Calculated properties

Within GGA-PBEsol, alpha-zinc pyrovanadate (-1.5% strain along [001], no Poisson relaxation) (remark: without LO-TO splitting) is found to have a top zone-centre optical mode of 968 cm^-1.